Computed values

compound	symmetry	system	functional	remark	electron affinity [eV]
Ga4Se3S	Cm	nanosheet, N = 4 layers	PBEsol+D3	doubtful	3.9